crystal  case  theory  remark  ground-state Bader charge of O [e]  atoms-in-molecules (AIM) charge on O with the core vacancy present and its charge counted [e]  range of initial-state O 1s core-level shifts among like atoms (max − min) [eV]
hydroxylated monoclinic HfO2(001), with 7.6 bridging OH per nm²  surface O atom (bonded to 2 Hf, and to Zr of the adsorbate; 0.1 Å below the adsorbate-free surface's top heavy atom; one of 2 alike) beside reacted ZrCp(NMe2)3 (turned into C11H24N3Zr (with H from the slab, on Hf and O)), coverage 0.95 per nm²  r2SCAN on r2SCAN+rVV10 geometries  other products may be lower  -1.31  -0.81  0.26